| crystal | space group | system | theory | remark | result | measured |
|---|---|---|---|---|---|---|
| anatase TiO2 with 1 In for Ti and 1 V for Ti in 8 formula units | - | lowest arrangement found, stress-free | HSE06 on r2SCAN+rVV10 geometries | the same calculation in r2SCAN+rVV10 missed its lab check; these methods wrongly put other TiO2 phases below rutile | total energy with respect to the rutile phase -62.2 meV per formula unit | - |
| Si-rich antiphase boundary on (0 0 1) with displacement vector 1/3[0 0 -1] in C11b WSi2 | - | - | PBEsol + SOC + Landauer transport | the same calculation in r2SCAN missed its lab check on pure metals' clean boundaries; sensitive to the cell, as the crystal has few channels | RA product 3.33 fΩ m²; average reflection probability R 32.9 %; ballistic Landauer conductance per unit area 0.09853 ×10¹⁵ S/m² | - |
| oxygen interstitial defect in amorphous In-Ga-Zn oxide of metal composition In:Ga:Zn = 3:1:1 | - | site where it relaxes to a peroxide ion in the 0 charge state, with one O coordinated to In at 2.19 and 2.25 Å and the other to Zn at 2.05 Å and In at 2.23 Å | DD-PBE0 | a learned potential made the glass; not checked against measurements, and a related check on crystals missed; a single hole may be bound too weakly; one site in one model; includes a lasting rearrangement of the glass | correlation energy U -0.82 eV | - |
| neutral Zr atom interacting with a neutral Sb atom in vacuum | - | lowest-energy state found, separate α and β spatial orbitals | scalar-relativistic LDA | unlike r2SCAN's | net unpaired electron count at an internuclear distance of 0.35 Å 1; net unpaired electron count at an internuclear distance of 1.8 Å 1 | - |
| gaseous FeI3 | - | name: iron triiodide | binary-encounter-Bethe (BEB) theory on Hartree-Fock orbitals with an ωB97M-V threshold | not checked against measurements; Hartree-Fock's electronic state may differ from DFT's | total electron-impact ionization cross section Q<sub>ion</sub>(70 eV) 17.3 Å²; total electron-impact ionization cross section Q<sub>ion</sub>(100 eV) 15.9 Å²; total electron-impact ionization cross section Q<sub>ion</sub>(200 eV) 11.9 Å²; total electron-impact ionization cross section Q<sub>ion</sub>(500 eV) 6.70 Å²; total electron-impact ionization cross section Q<sub>ion</sub>(1000 eV) 4.01 Å² | - |
| atomic I adsorbed on Si-terminated PtSi(011) (axes b < a < c) precovered with 6.3 Cl per nm² | - | in-plane cell area 1.58 nm² | rev-vdW-DF2 | the surface itself rearranges | shortest I-Si distance (adsorbate I, surface Si) 2.65 Å; shortest I-Pt distance (adsorbate I, surface Pt) 2.84 Å | - |
| o-ZrO<sub>2</sub> (Pca2₁, polar) | - | (001) thin film, -2% biaxial misfit strain, collective polarization reversal with the roles of the polar and spacer layers interchanged | LDA | the same calculation in r2SCAN+rVV10 missed its lab check; real films switch at far lower fields | theoretical intrinsic coercivity from the steepest slope of the polarization-reversal path, forward 11.0 MV/cm; intrinsic coercive field for backward switching, from the steepest slope of the energy path 11.0 MV/cm | - |
| Gd-doped m-Hf<sub>0.5</sub>Zr<sub>0.5</sub>O<sub>2</sub> (P21/c), 6.25 cat% Gd, with 1.56% compensating O vacancies | - | ε<sub>xx</sub> = ε<sub>yy</sub> = +2% referred to the polar phase's (111) plane, this phase's own lowest-energy orientation, one SQS realization, Hf<sub>15</sub>Zr<sub>15</sub>Gd<sub>2</sub>O<sub>63</sub> | r2SCAN+rVV10 | - | ρ 8.180 g/cm^3; effective polar vibrational mode frequency 336 cm⁻¹ | - |
| CF<sub>3</sub> + H⁻ channel of DEA to gaseous CHF<sub>3</sub> | - | - | PBE0-D3(BJ)//ωB97X-D3(BJ) | not checked against measurements | thermochemical onset at 0 K 3.74 eV | - |
| CH<sub>2</sub>NCH on β-Mo<sub>2</sub>N(001) with both Mo and N atoms in the terminating layer | - | - | optB88-vdW//rev-vdW-DF2 | the same calculation in rev-vdW-DF2 missed its lab check; the program warned about an electronic state | reaction energy to form it from the gases CH<sub>4</sub>, NH<sub>3</sub> and H<sub>2</sub> 1.25 eV | - |
| a-InGaZnO<sub>4</sub> containing one V_O (cooling rate = 3 K/ps) | - | simulation cell of 168 atoms, sample ID 8 | r2SCAN + transition-state theory | a learned potential made the glass; not checked against measurements; corrected for the glass's own relaxation | log₁₀(D / cm² s⁻¹) at 100 °C for E<sub>F</sub> = E<sub>CBM</sub>, including trapping at q = 0 -23.5; log₁₀(D / cm² s⁻¹) at 200 °C for E<sub>F</sub> = E<sub>CBM</sub>, including trapping at q = 0 -18.9; log₁₀(D / cm² s⁻¹) at 300 °C for E<sub>F</sub> = E<sub>CBM</sub>, including trapping at q = 0 -15.9; log₁₀(D / cm² s⁻¹) at 400 °C for E<sub>F</sub> = E<sub>CBM</sub>, including trapping at q = 0 -13.8 | - |
| decomposition step of surface-bound cyclic CH<sub>2</sub>CH<sub>2</sub>CH<sub>2</sub>CH<sub>2</sub>CH<sub>2</sub>CH<sub>2</sub>CH<sub>2</sub>CH to cyclic CH<sub>2</sub>CH<sub>2</sub>CH<sub>2</sub>CH<sub>2</sub>CH<sub>2</sub>CH<sub>2</sub>CHCH plus adsorbed H on Ir(111) | - | - | harmonic transition-state theory on optB88-vdW//rev-vdW-DF2 | the same calculation in rev-vdW-DF2 missed its lab check on barriers | log10 of the forward rate coefficient in s⁻¹ at 200 °C 8.8; log10 of the forward rate coefficient in s⁻¹ at 300 °C 9.6; log10 of the forward rate coefficient in s⁻¹ at 400 °C 10.2; log10 of the reverse rate constant in s⁻¹ at 300 °C, per site at unit coverages 5.5 | - |
| quartz (silica) | P3<sub>2</sub>21 | point defect C<sub>O</sub>, charge -1, spin 1/2, about C1 symmetry, nucleus: O with 2 Si at 1.60 to 1.65 Å, 2.81 Å from the atom with the most spin | HSE06 | - | isotropic ¹⁷O HFCC -8.30 MHz; oxygen-17 anisotropic hyperfine constant b, defined by A∥ = a + 2b -4.82 MHz; ¹⁷O C<sub>Q</sub> -5.01 MHz; electric field gradient asymmetry parameter 0.33; atomic spin population (Voronoi partitioning) 0.029 electrons; integrated s spin density inside the atomic PAW sphere 0.001 electrons | - |
| CH<sub>2</sub>N_ads on ruthenium (10-15) | - | - | r2SCAN+rVV10//rev-vdW-DF2 | the same calculation in rev-vdW-DF2 missed its lab check | reaction energy to form it from the gases CH<sub>4</sub>, NH<sub>3</sub> and H<sub>2</sub> 0.44 eV | - |
| NiAs-type CuSn | P63/mmc | - | r2SCAN | - | lattice parameter a 4.1367 Å; c 5.0155 Å | a = 4.198, c = 5.096 Å (NiAs type) |
| gaseous MgCl(NEt2) | - | name: chloro(diethylamido)magnesium | ωB97M-V//ωB97X-D3(BJ) | - | energy change on structural relaxation of the cation after vertical ionization -0.23 eV | - |
| the gas-phase abstraction Hf(CH3O)4 + H → Hf(CH3O)3(HCHO) + H2 | - | - | transition-state theory with Eckart tunneling on PW6B95-D3(BJ)//ωB97X-D3(BJ) | not checked against measurements | log10(k<sub>∞</sub>/cm³ molecule⁻¹ s⁻¹) at 100 °C -11.2; log10(k<sub>∞</sub>/cm³ molecule⁻¹ s⁻¹) at 200 °C -10.8; log10(k<sub>∞</sub>/cm³ molecule⁻¹ s⁻¹) at 300 °C -10.6; log10(k<sub>∞</sub>/cm³ molecule⁻¹ s⁻¹) at 400 °C -10.4 | - |
| non-crystalline In–Ga–Zn oxide with [In]:[Ga]:[Zn] = 4:1:1 | - | In atom (bonded to 5 O; 3.21 Å from the defect) at an O vacancy holding two H (charge +2; as one H on metal and a hydroxyl; the missing O was bonded to 2 In, 1 Ga and 1 Zn; nearest metals In at 1.6 Å, Ga at 2.4 Å, In at 2.5 Å, Zn at 2.8 Å and In at 3.7 Å) | r2SCAN | such values missed their lab check, which had only other elements; a learned potential made the glass | ¹¹⁵In quadrupolar coupling constant C_Q 286 MHz; quadrupolar asymmetry parameter η<sub>Q</sub> 0.07 | - |
| freestanding HfO<sub>2</sub> membrane with (111) faces and 5 cation layers, derived from the monoclinic P21/c polymorph | - | with 5 adsorbed H<sub>2</sub>O per face in a 49 Å² surface unit cell | PBEsol on r2SCAN+rVV10 geometries | not checked against measurements | total energy referenced to the bulk monoclinic (P21/c) crystal and isolated H<sub>2</sub>O molecules at T = 0 K -163.2 meV per cation | - |
| aqueous [Ce(HO2)2(H2O)5]²⁺ | - | tricapped trigonal prismatic, singlet, ligand bound by 2 O and 2 OH, protonated at coordinated O ×2; ligand, in any protonation state: peroxide | ωB97M-V/SMD//B3LYP-D4 with 12 explicit outer waters | - | combined IAO charge of all outer-sphere H2O molecules 0.73 e | - |
| amorphous In-Ga-Zn oxide (In:Ga:Zn = 1:4:1) | - | Ga atom (neighbours O at 1.79, 1.81 and 1.83 Å; nearest metal Ga at 2.92 Å; 1.91 Å from the defect) at an O vacancy (charge +1; the missing O was bonded to 2 Ga and 1 Zn; nearest metals Ga at 1.8 Å, Ga at 1.9 Å, Zn at 2.2 Å, Zn at 3.6 Å and Zn at 3.7 Å) | HSE06 on r2SCAN geometries | not checked against measurements; a learned potential made the glass; this method's Ga and In couplings were 30 to 70% too small in two measured radicals; the isotropic part lacks core polarization; this form is never the stable one in HSE06 | isotropic hyperfine parameter for ⁶⁹Ga 526 MHz; principal value of A(⁶⁹Ga) with the smallest magnitude 485 MHz; ⁶⁹Ga hyperfine coupling A<sub>yy</sub> (intermediate-magnitude principal value) 490 MHz; ⁶⁹Ga hyperfine coupling A<sub>zz</sub> (largest-magnitude principal value) 604 MHz | - |
| cubic AlSb (aluminum antimonide) | F-43m | 90° Shockley partials, Burgers vector 1/6⟨112⟩, line along ⟨110⟩, glide plane (111), core structure: glide set, with the double-period reconstruction, dipole array with cores 21 Å apart | dielectric-dependent r2SCAN hybrid on r2SCAN geometries | not checked against measurements | total energy per unit length of dislocation line, E<sub>core</sub> + E<sub>el</sub> + E<sub>SF</sub>, Al/Sb core average 0.475 eV/Å | - |
| RhTe | P63/mmc | averaged over orientations, single crystal with fully diffuse surfaces | RPBE + a Boltzmann size-effect model | not checked against measurements; its bulk resistivity comes from a calculation that missed its lab check | ρ<sub>film</sub> (5 nm, 295 K) 35.8 μΩ-cm; ρ<sub>film</sub> (10 nm, 295 K) 30.5 μΩ-cm; ρ<sub>film</sub> (20 nm, 295 K) 28.0 μΩ-cm; ρ<sub>film</sub> (50 nm, 295 K) 26.6 μΩ-cm | - |
| MgO | Fm-3m | recoiling Mg atom, bonded to 6 O, 184-atom cell at 0 K, kicked along [-0.03 0.87 1], 41° from pointing at a bonded neighbour, on a line that passes 0.2 Å from the Mg atom 3.0 Å ahead, one trajectory after a recoil of 39.1 eV | r2SCAN | not checked against measurements; may depend on the cell's size, as an interstitial ended nearer an image of its vacancy | stored energy of the relaxed damage 9.89 eV | - |
| sphalerite-type Al<sub>0.67</sub>Sc<sub>0.33</sub>N with Y occupying 16.7% of the cation sublattice | - | no applied stress, one SQS realization with cell contents Al<sub>24</sub>Sc<sub>16</sub>Y<sub>8</sub>N<sub>48</sub> | PBEsol | not checked against measurements | lattice parameter a 4.670 Å | - |
| monoclinic yttrium aluminum nitride (YAl<sub>3</sub>N<sub>4</sub>) | Cm | point defect P<sub>i</sub>, alloy with an ordered atomic arrangement | HSE06 | this charge state isn't settled | d<sub>NN</sub>(P–N) at q = -1 1.67 Å | - |
| isolated Ru atom on defective free-standing ML GaS (one V_S, upper face) | - | in its adsorbed configuration, reached from the upper face | r2SCAN+rVV10 | - | Bader charge of Ru -0.04 e; atomic moment of ruthenium by Hirshfeld analysis 1.85 Bohr magnetons; total spin moment of the cell 2 Bohr magnetons; shortest Ru–Ga interatomic distance 2.42 Å | - |
| diffusion of the Al self-interstitial along the coincidence interface of Al-terminated θ-CuAl2(001) with O-terminated α-quartz SiO2(0001) | - | 3:5 supercell match, relative rotation 15°, with the strain (3.5% and -0.4%) applied to SiO<sub>2</sub> | PBEsol | the same calculation in r2SCAN missed its lab check; an idealized interface; the defect's lowest form includes an antisite, and might come apart | E<sub>seg</sub> relative to the same defect in bulk CuAl<sub>2</sub> (negative = bound) -1.32 eV | - |
| CH<sub>3</sub>O adsorbed on the Rh(111) surface precovered with 9.9 × 10^14 CO/cm² | - | in-plane cell area 1.01 nm² | rev-vdW-DF2 | - | net charge of the adsorbed species by Bader analysis -0.30 e; change in work function due to adsorption -0.53 eV; highest harmonic wavenumber of the adsorbate 3084 cm⁻¹ | - |
| amorphous HfOF<sub>2</sub> | - | reaction HfBr2* + F* + HBr(g) → HfBr3* + HF(g) at a top Hf atom (originally bonded to 6 F), surface area of 1.39 nm² per cell | HSE06-D3(BJ)//r2SCAN+rVV10 | not checked against measurements; a state may be metastable; one site of one small amorphous model | reaction energy of the ligand's uptake 0.24 eV | - |
| β-silicon nitride | - | point defect Os<sub>Si</sub>, net magnetization 2 μB (q = +2), 1 μB (q = +1) | DD-r2SCAN + one-dimensional multiphonon theory with HSE06 coupling | the spin is unsure; such values missed their lab check badly, and real capture can be far faster | hole capture cross-section σ<sub>p</sub> at 300 K via direct multiphonon emission, defect charge q = +1 before capture 6.6e-20 cm² | - |
| α-alumina | - | nearest-neighbor V<sub>Al</sub>–Ge<sub>Al</sub> pair, charge +1, spin 3/2, about C3 symmetry, nucleus: Al with 6 O at 1.85 to 1.97 Å, 4.0 Å from the atom with the most spin, mean of 3 alike | HSE06 | a state with opposed spins is lower; the ground state is unsure | ²⁷Al C<sub>Q</sub> 3.08 MHz; electric field gradient asymmetry parameter 0.66; atomic spin population (Voronoi partitioning) 0.006 electrons; integrated s spin density inside the atomic PAW sphere 0.001 electrons; N<sub>p</sub>↑ − N<sub>p</sub>↓ in the atom's PAW sphere 0.003 electrons; atomic d spin population ρ<sub>d</sub> (PAW sphere) 0.002 electrons | - |